Simulation summary

With transition-state theory on HSE06-D3(BJ)//r²SCAN+rVV10, we obtain for the etch step (*Si)2(*SiH)SiH + Br2(g) → (*Si)2SiHBr + *SiHBr (Br2 breaking the Si-Si dimer bond) on Si(100)-(2×1), with one H on each dimer atom (1.18 nm² cell) (remark: r2SCAN+rVV10 missed its lab check on barriers; a lower path may exist) a log10(rate/s⁻¹) per free site, from the gas at 1 Torr and 25 °C of -0.5, a log10(rate/s⁻¹) per free site, from the gas at 1 Torr and 250 °C of 0.7, a log10(rate/s⁻¹) per free site, from the gas at 1 Torr and 600 °C of 1.5, a log10 k (k in s⁻¹) at 25 °C, starting from the adsorbed state of 3.3, a log10 k (k in s⁻¹) at 250 °C, starting from the adsorbed state of 7.3 and a log10 k (k in s⁻¹) at 600 °C, starting from the adsorbed state of 9.4.